Simulation summary

a free-standing (011) slab of polar orthorhombic (Pca21) ZrO$_{2}$ with 8 cation layers (polar axis along c, 3 HCl adsorbed on each surface per 38 Å² cell) was studied in r²SCAN+rVV10 (remark: not checked against measurements; it may have no barrier to the lower form; only metastable), where its average bond length of 2-fold coordinated Cl at the positive polar surface equals 2.61 Å and its average Bader charge of 2-fold coordinated Cl on the positive polar surface equals -0.70 e.
a ferroelectric o-phase (Pca21) ZrO$_{2}$ (111) layer between two grounded Ru (0001) contacts (6 cation planes thick, hcp Ru strained to fit the film, abrupt single-domain model, polarization counted from cubic fluorite, with 1 O removed for each outermost cation at its top interface, polarized away from the top interface) was studied in RPBE on r²SCAN+rVV10 geometries (remark: not checked against measurements), where its change in conduction band offset at the top electrode relative to the stoichiometric interface equals -0.19 eV.
An O atom (bonded to 2 Ga and 1 Zn; 3.38 Å from the defect) at interstitial H (charge -1; as H on metal; nearest metals Ga at 1.7 Å, In at 2.1 Å, Zn at 3.5 Å, Ga at 3.6 Å and Ga at 3.8 Å) in amorphous 1:2:1 indium-gallium-zinc oxide was studied in r2SCAN (remark: not checked against measurements; a learned potential made the glass; usually not the lowest form at this charge; includes a lasting rearrangement of the glass; without the cell's charged background, about 0.2 eV higher per unit of positive charge; with the core hole its sign may differ), where its O 1s XPS binding energy shift (initial-state approximation) referenced to the mean of all O sites in the defect-free film equals 0.55 eV and its O 1s binding energy shift without final-state effects, relative to the same atom in the absence of the defect equals 0.12 eV.
Within r²SCAN on r²SCAN+rVV10 geometries, a surface Ga atom (bonded to 3 N, and to N of the adsorbate; level with the adsorbate-free surface's top heavy atom; Ga-N 1.86 to 1.96 Å, Ga-adsorbate N 2.01 Å) beside intact adsorbed Sn(NMe2)4 on clean GaN(10$\bar{1}$0) (at a coverage of 1.01/nm²) is found to have a Bader charge on Ga in the ground state of 1.62 e and a final-state Bader charge of Ga, including the core-hole charge of 1.93 e.
Within r2SCAN, Pt diffusing by the vacancy mechanism in NbN [P$\bar{6}$m2, #187] (occupying the N lattice site, associated with a missing N atom) is found to have a Bader charge on Pt in the most stable configuration of -1.37 e, a local magnetic moment on Pt in the most stable configuration of 0 μB, a relaxation volume in the lowest-energy state of 18.3 Å3, a shortest Pt–Nb interatomic distance in the most stable configuration of 2.36 Å and a shortest Pt–N interatomic distance in the most stable configuration of 3.05 Å.
The band of the Si-H stretch of SiH3 bonded to Si (the higher in wavenumber of 2 such; one mode per cell) at the reacting site after the step SiH3CH3(g) → SiH3* + CH3* (at two bonded surface atoms (bare Si and bare Si)) on otherwise hydrogen-covered silicon (110) face (slab model with a cell area of 1.3 nm²) was studied in PBEsol (remark: the product may have lower forms), where its harmonic frequency equals 2161 cm-1.
Mg at the Σ9 (114)[1-10] symmetric tilt grain boundary in fcc Cu (one solute atom per 1.08 nm²) was studied in PBEsol (remark: the same calculation in r2SCAN missed its lab check), where its segregation energy at the most stable site, relative to a substitutional site in bulk Cu (negative = favorable segregation) equals -0.51 eV.
Within LAK on r²SCAN geometries, an In atom (bonded to 5 O; 3.46 Å from the defect) at an O vacancy (charge +2; the missing O was bonded to 3 In and 1 Ga; nearest metals Ga at 2.0 Å, In at 2.3 Å, In at 2.4 Å, In at 2.9 Å and In at 3.5 Å) in amorphous In-Ga-Zn oxide (In:Ga:Zn = 10:1:1) (remark: such values missed their lab check, which had only other elements; a learned potential made the glass; includes a lasting rearrangement of the glass) is found to have a ¹¹⁵In C_Q of -207 MHz.
Within G0W0@ωB97X-D3(BJ)//ωB97X-D3(BJ), gaseous HF (name: hydrogen fluoride) (remark: not checked against measurements) is found to have a binding energy of occupied level 3 counted down from the HOMO, degenerate levels counted once of 38.7 eV.
Within r²SCAN+rVV10, Ti(OiPr)4 adsorbed on Si0.5Ge0.5(100)-(2×1), with one Cl on each dimer atom (coverage 0.41 per nm², intact) (remark: one random arrangement of the alloy; at best metastable, as a reacted form is lower in r2SCAN+rVV10) is found to have a distortion energy of the surface on adsorption of 0.01 eV, a deformation energy of the adsorbate of 0.04 eV, a ΔE$_{int}$ of the deformed adsorbate and slab of -0.83 eV and a nonlocal dispersion contribution to the adsorption energy of -0.55 eV.
Within r²SCAN-D4//ωB97X-D3(BJ), the gas-phase reaction of Ni(acac)2 with SiH$_{2}$Cl$_{2}$ to form Ni(SiHCl$_{2}$)(acac) and acetylacetone (Hacac) (Hacac: acetylacetone (enol), acac: acetylacetonate) (remark: not checked against measurements; the saddle lies below the separated products; a ground state's spin is unsure) is found to have a singlet TS enthalpy relative to isolated reactants (T = 298 K) of 80.0 kJ/mol.
an Al-vacancy defect near the interface of pseudomorphically strained Al$_{0.5}$Ga$_{0.5}$N on GaN(0001) (6.0 Å inside Al$_{0.5}$Ga$_{0.5}$N, measured from interface 2 with the N-polar (000$\bar{1}$) face of GaN, bonded to 4 N) was studied in HSE06 (remark: one site in one model; a metastable level; the defect moves or rebonds away from this site; not converged with the cell's size; this method missed its lab check; includes rebonding), where its trap energy E$_{T}$ − E$_{v}$ in GaN band-edge reference, vertical transition +3 → +2 equals 1.98 eV, its lattice relaxation energy following the vertical +3 → +2 transition equals 1.08 eV, its trap energy E$_{T}$ − E$_{v}$ in GaN band-edge reference, vertical transition +2 → +3 equals -0.27 eV, its lattice relaxation energy following the vertical +2 → +3 transition equals 1.16 eV and its mass-weighted distortion ΔQ (+3/+2) equals 4.1 amu^½ Å.
Within r2SCAN, F_O in amorphous Ga-Zn oxide (Ga:Zn = 5:1) (on a threefold O site with Ga neighbors at 1.86, 1.86 and 1.95 Å in the pristine host, Fermi energy at the conduction band edge, with respect to ½F$_{2}$ and ½O$_{2}$) (remark: a learned potential made the glass; not checked against measurements; one site in one model) is found to have an E$_{f}$ (q = +1) of -0.27 eV and an E$_{f}$ (q = -1) of -0.27 eV.
Within r2SCAN, Pt [Fm$\bar{3}$m, #225] (under [100] uniaxial tensile stress) (remark: a lower, probably false magnetic state was set aside) is found to have a lowest phonon frequency at 5% tensile strain (small-supercell wavevectors, translational modes excluded, negative if imaginary) of 1.72 THz.
Within r²SCAN on r²SCAN+rVV10 geometries, a C atom (bonded to 2 H and 2 C) of intact adsorbed EtCOOH on Ir(111), with a quarter layer of O in fcc hollows (2×2) (coverage 0.98 per nm²) (remark: at best metastable, as a reacted form is lower; the hole is probably overscreened in this small cell) is found to have a final-state Bader charge of C, including the core-hole charge of -1.07 e and an extra electrons in the adsorbate's Bader volumes with the core hole relative to the ground state (overestimate of charge transfer) of 0.37.
Within PBEsol on HSE06 geometries, the complex formed by an In atom occupying a Hf lattice site and a F atom occupying an O lattice site (InHf–FO) in monoclinic HfO$_{2}$ [P2$_{1}$/c, #14] (charge +1, spin 1/2, on the O site with 3 Hf at a mean 2.08 Å, about C1 symmetry, nucleus: Hf with 7 O at 2.04 to 2.20 Å, 2.14 Å from the atom with the most spin) (remark: the isotropic part lacks core polarization) is found to have an A$_{iso}$(¹⁷⁷Hf) of -13.0 MHz and a ¹⁷⁷Hf dipolar HFC A$_{dip}$ (A∥ = A$_{iso}$ + 2A_dip) of -0.37 MHz.
Within optB88-vdW//rev-vdW-DF2, CH$_{2}$CHCH$_{2}$* dissociation to CH$_{2}$CCH$_{2}$* + H* on the (111) face of Si-terminated NiSi$_{2}$ carrying 5.2 CH$_{3}$ per nm² (periodic surface cell of 1.15 square nanometres) (remark: the same calculation in rev-vdW-DF2 missed its lab check on clean surfaces' barriers) is found to have a reaction barrier measured from the adsorbed reactant of 1.49 eV, an activation energy of the reverse reaction from the separately adsorbed products of 1.08 eV and a change in apparent activation energy relative to the clean surface, both measured from the gas phase of 0.48 eV.
The band of the up-and-down vibration of H bonded to three Co (one mode per cell) at the reacting site after the step aniline → NHPh* + H* (aniline dissociates at a bond to H) on pristine Co(0001) slab (slab model with a cell area of 0.8 nm²) was studied in PBEsol (remark: such values missed their lab check in r2SCAN+rVV10; the product may have lower forms), where its harmonic frequency equals 1168 cm-1.
Within RPBE on r²SCAN geometries, Hf migration by the vacancy mechanism in NbB2 [P6/mmm] (on Nb's site, paired with a vacancy of Nb) (remark: not checked against measurements; activation energies built on it missed their lab check) is found to have a migration barrier within the (001) plane of 6.06 eV, an upper bound on the migration barrier for three-dimensional diffusion of 8.99 eV and a peak energy of the highest impurity–vacancy exchange step, measured from the most strongly bound impurity–vacancy pair of 6.06 eV.
Within PBE0-D3(BJ)/SMD//B3LYP-D4, Si-Si bond cleavage in SiH$_{2}$(SiH$_{3}$)-SiH$_{3}$ (a cluster model of silicon) by OH⁻ in aqueous solution (extra explicit waters: 4, etchant: 1 M, mechanism: associative) (remark: this method missed its lab check) is found to have a G(reactant complex) − G(separated reactants) at 25 °C of 27.7 kJ/mol, an activation free energy from the separated reactants to the first transition state (Si–O bond formation) at 25 °C of 49.9 kJ/mol, a G$_{rel}$ of the 1st intermediate (adduct, T = 25 °C, referenced to separated reactants) of 37.4 kJ/mol, a free energy of the Si–Si cleavage transition state TS2 at 25 °C relative to the reactants at infinite separation of 62.0 kJ/mol, a Gibbs free energy of the second intermediate (bond cleaved, new group on the central atom) relative to the separated reactants at 25 °C of 42.2 kJ/mol and a relative Gibbs energy of the third transition state (hydrogen transfer, 25 °C, separated reactants = 0) of 43.4 kJ/mol.
Within DD-PBE0 on HSE06 geometries, Au on Ge's site in rutile GeO2 [P42/mnm] (charge 0, spin 1/2, about C2h symmetry, nucleus: O with 2 Ge at 1.87 to 1.92 Å and 1 Au at 1.96 Å, 1.96 Å from the atom with the most spin, mean of 2 alike) is found to have a ¹⁷O isotropic hyperfine coupling constant of -9.45 MHz, an anisotropic part b of the ¹⁷O hyperfine interaction (A∥ = a$_{iso}$ + 2b) of -2.75 MHz, a nuclear quadrupole coupling constant of ¹⁷O of 10.4 MHz and a spin density integrated over the atom's Voronoi cell of 0.011 electrons.
The etch step (*Si)3CH + F2(g) → (*Si)2CHF + *SiF (F2 breaking the C-Si back bond) on hydrogen-terminated 4H-SiC(000$\bar{1}$) with one C-H bond per top-layer C atom (lateral cell size: 0.98 nm²) was studied in r²SCAN+rVV10 (remark: on the hexagonally stacked one of this polytype's two terraces), where its E$_{HOMO}$ (slab, before reaction, vs. vacuum) equals -4.08 eV, its energy of the lowest unoccupied state of the initial slab, referenced to vacuum equals -1.15 eV, its slab HOMO energy vs. vacuum after reaction, with any gas-phase product removed equals -4.83 eV and its vacuum-referenced energy of the slab's lowest unoccupied state after reaction and desorption of any volatile product equals -1.96 eV.
an extra H atom in amorphous W36Si14N50 (in one cell, at the highest saddle of the easiest endless path, with nearby atoms Si 1.63, W 1.76, N 2.09 Å away, without zero-point energy) was studied in r2SCAN (remark: not checked against measurements; for H in metallic glasses such barriers are mostly above the measured ones; a learned potential made the glass), where its per-atom permeation barrier relative to gaseous H$_{2}$ equals 1.26 eV and its diffusion energy barrier equals 1.64 eV.
Within r²SCAN on r²SCAN+rVV10 geometries, one HF molecule in amorphous SiO_x network with stoichiometry x = 1.75 (represented by Si$_{40}$O$_{70}$) (at one cell's bottleneck, in a ring of 8 Si and 7 O atoms, centred 2.48 Å from the nearest atom of the undisturbed glass, closest contact H to O 1.66 Å) (remark: not checked against measurements; the glass is a bond-switching model) is found to have an E$_{a}$ for permeation (highest transition state on the easiest route through the glass vs. the free gas) of -0.08 eV and an activation energy for diffusion, from the most stable site to the top of the easiest path through the glass of 0.31 eV.
Within RPBE//rev-vdW-DF2, N$_{2}$O(a) → NO(a) + N(a) on Ru(0001) precovered with 1.3 2,3-dimethylbutadiene/nm² (1.59 nm² cell, dmbd: 2,3-dimethylbutadiene) (remark: the clean surface's value is doubtful; the clean surface's cell may differ in width) is found to have a change in apparent activation energy relative to the clean surface, both measured from the gas phase of -0.06 eV.
Within PBE0-D3(BJ)/SMD//B3LYP-D4, the wet-etch step in which H3PO4 in water breaks the Al-O bond of the Al2O3 cluster model AlCl2(H2O)-OAl(OH)2(H2O) (3 further explicit waters, etchant at 1 mol/L, a path on which the metal first binds the new group) (remark: this method missed its lab check; the change with temperature is unreliable; the metal has fewer neighbors than in many solids, so may react far more easily than its film; the metal may hold too few waters; ωB97M-V's barriers on metals are below measured ones; forms with a further bridge, which can be much lower, were left out) is found to have a common logarithm of the transition-state theory (TST) rate per bond per second in 1 molar etchant at 80 °C of 7.4 and a common logarithm of the transition-state theory (TST) rate per bond per second in 1 molar etchant at 160 °C of 8.3.
An Ir atom occupying a Mg lattice site (IrMg) in ordered Mg$_{0.125}$Zn$_{0.875}$Se [F$\bar{4}$3m, #216] (chemically ordered alloy) was studied in r²SCAN with HSE06 band edges, where its E$_{ZPL}$ (electron capture, initial charge +1) equals 1.57 eV, its E$_{rel}$ (e⁻ capture at q = +1) equals 0.25 eV, its average phonon energy for electron capture in charge state +1 equals 24 meV, its Huang–Rhys factor S (lower bound, electron capture, q = +1) equals 10.4, its classical electron capture barrier ΔE$_{b}$ (initial charge +1) equals 1.75 eV and its spectral width of the emission at T = 300 K (e⁻ capture, initial q = +1) equals 0.28 eV.
the aqueous cleavage of the W-O bond of WO2(OH)-OWO2OH (a cluster model of WO3) by H3PO4 (6 further explicit waters, etchant at 1 mol/L, a path on which the metal first binds the new group) was studied in B3LYP-D4/C-PCM (remark: this method missed its lab check; the vibrations don't confirm a saddle; the metal has fewer neighbors than in many solids, so may react far more easily than its film; the metal may hold too few waters; ωB97M-V's barriers on metals are below measured ones; forms with a further bridge, which can be much lower, were left out), where its Gibbs free energy increase at 25 °C between the two points that define the ωB97M-V barrier equals 39.0 kJ/mol.
Within r²SCAN with HSE06 band edges, a Rh atom occupying a Mg lattice site (RhMg) in ordered Mg$_{0.5}$Zn$_{0.5}$O [Pmc2$_{1}$, #26] (chemically ordered alloy) (remark: a further charge may be stable) is found to have a highest stable charge q of 3 e and a lowest stable charge state of 0.00 e.
Within r²SCAN+rVV10, the band of the rock of CH3 bonded to C (mixed with the C-C stretch of CH3 bonded to C; the 3rd highest in wavenumber of 3 such; 2 modes per cell) at the reacting site after the step O-SiMe3* + AlMe2(OiPr) → O-AlMe(OiPr)* + SiMe4 (earlier: SiMe3(NMe2) binds at O-H and loses NMe2 as HNMe2) on hydroxylated α-cristobalite SiO$_{2}$(101) (single silanols, 4.9 OH/nm²) (slab model with a cell area of 1.6 nm²) (remark: such values missed their lab check in r2SCAN+rVV10; the product may have lower forms) is found to have an intensity-weighted mean harmonic frequency of 929 cm-1 and a harmonic freq. (deuterated, H → D) of 713 cm-1.
Al(N(CH3)2)3 adsorbed on Al/Ni-terminated NiAl(110) precovered with 1.2 iPr-amd per nm² (1.64 nm² cell, iPr-amd: N,N'-diisopropylacetamidinate) was studied in rev-vdW-DF2, where its d(Al_ads–Ni_surf), shortest equals 2.45 Å, its shortest aluminum-aluminum bond from adsorbate to surface equals 2.84 Å, its d(N_ads–Al_surf), shortest equals 2.04 Å, its longest Al–N bond in the adsorbed species equals 1.98 Å and its longest C–N bond in the adsorbed species equals 1.48 Å.
Within ωB97M-V/SMD//B3LYP-D4, the aqueous cleavage of the Hf-O bond of Hf(OSiH3)2(OH)-OSiH3 (a cluster model of a silicate of Hf) by H2O2 (keeping its O-O bond) (3 further explicit waters, etchant at 1 mol/L, an alternative to the lowest path found, a path on which the metal first binds the new group) (remark: this method missed its lab check; the metal has fewer neighbors than in many solids, so may react far more easily than its film; the metal may hold too few waters; ωB97M-V's barriers on metals are below measured ones; forms with a further bridge, which can be much lower, were left out) is found to have an activation free energy at 25 °C (largest rise from the reactants or any earlier minimum) of 57.0 kJ/mol.